Simulation summary

| crystal | symmetry | case | method | remark | result |
|---|---|---|---|---|---|
| As4 Ga4 In1 Sb1 | Imm2 | (100) slab, 8.3 Å thick film | N12 | doubtful: it includes the strain energy of another functional's geometry | surface energy 0.49 J/m2 |
| Cr1 Fr1 Se2 | R3m | P_Se (site 1 of 2), on 1 of 14 sublattice sites | PBEsol | - | calculated widest gap near the Fermi level 0.399 eV; calculated gap between filled and empty levels 0.228 eV |
| Au1 Ba3 Ca1 | Pm-3m | neutral V_Ca, 35-atom supercell, elemental reference states | MACE-MPA-0 (machine-learned potential) | - | formation energy 0.36 eV |
| La3 Pt2 Rh1 Sn3 | P-62m | (10-10) slab, 6.6 Å thick film | PET-MAD-S 1.6 (machine-learned potential) | - | surface energy 1.11 J/m2 |
| Pt1 W1 | Amm2 | Pd_Pt (next to 4 Pt and 8 W), on 1 of 18 sublattice sites | PBEsol | - | substitution energy 0.48 eV |
| In6ReO12 | R-3 | neutral H interstitial, 38-atom cell | revM06 | - | calculated gap between filled and empty levels 3.687 eV; net spin moment of the cell 3 μB; largest spin moment on one atom 1.870 μB |
| La2 Lu1 O6 Y1 | P21/c | neutral Y_Lu, cell size N_atoms = 40 | HSE06 | - | calculated widest gap near the Fermi level 6.373 eV; calculated gap between filled and empty levels 6.373 eV |
| Fe1 Mn2 Sn1 | F-43m | (110) slab, 8.4 Å thick film | LDA | - | calculated band gap 0.00 eV |
| Mg2 Pb3 S1 Se3 Te1 | Imm2 | - | HSE06 | - | calculated band gap 1.20 eV |
| Ge4 Nb1 Ni3 Ti4 | Pm | neutral V_Ni (3-fold site), cell size N_atoms = 24 | PBEsol | - | density of states within about 0.4 eV of the Fermi level 0.727 states/eV per atom |
| B4 Hf1 Ta1 | P6/mmm | - | r2SCAN | doubtful | density of states within about 0.4 eV of the Fermi level 0.228 states/eV per atom |
| O5 Ru2 | C2/c | S_O (site 2 of 3), on 1 of 20 sublattice sites | HSE06 | - | density of states within about 0.4 eV of the Fermi level 0.385 states/eV per atom |
| alpha′-Ag3In | Pm-3m | Cr substituting for Ag, 1 in 24 | MACE-MPA-0 (machine-learned potential) | - | substitution energy 0.93 eV |
| Sb1 Ta1 Ti1 | I4/mmm | - | LDA | - | density of states within about 0.2 eV of the Fermi level 0.657 states/eV per atom |
| Co1 Ga1 Hf1 Ni1 | F-43m | - | PET-OMat-S (machine-learned potential) | - | longitudinal speed of sound in a polycrystal 4.424 km/s; transverse speed of sound in a polycrystal 1.945 km/s; elastic Debye temperature 272.2 K |
| F8 Ni2 Sr1 Zn1 | Cmmm | O_F (next to 2 Ni and 1 Zn), on 1 of 32 sublattice sites | r2SCAN | - | net spin moment of the cell 17 μB; largest spin moment on one atom 1.844 μB |
| WC-type ZrSe | P-6m2 | (11-20) surface, 21.2 Å film | PBEsol | - | work function 3.45 eV |
| Ni2 Sr1 Zn3 | P6/mmm | - | PBEsol | - | bulk modulus 92 GPa |
| As2 Ca1 Co2 | I4/mmm | (101) slab, 3.7 Å thick film | PBEsol | - | net magnetic moment 0.00 μB/atom |
| As1 Mn1 Se4 | - | Ti_Mn in a sheet, x_Ti = 16.7% | PBEsol | - | height between the outermost atoms 3.094 Å; mean distance from the doped site to its 6 nearest neighbours 2.538 Å; change in area per atom 0.179 % |
| Al1 Bi2 Ga1 | R3m | (11-20) slab, 4.5 Å thick film | r2SCAN | - | surface energy 0.37 J/m2 |
| Cs3RbSe12 | P1 | - | r2SCAN | - | formation energy -0.64 eV/atom |
| Co4 Ga3 Ge1 | P4/mmm | - | PBEsol | - | density of states within about 0.4 eV of the Fermi level 0.590 states/eV per atom; largest spin moment on one atom 0.569 μB |
| Hf4GaSi | I422 | - | PBEsol | - | elastic Debye temperature 328.2 K |